With PBEsol, we obtain for Al7As5Sb2 (I-4m2) a S-wave velocity of the polycrystalline material of 3.026 km/s and a ΘD (elastic) of 345.0 K.